DFT results

compound, symmetry, functional, hole conductivity effective mass (directional harmonic mean) [mₑ]
Sn3S4Se2, P3m1, DFT (LDA), 0.575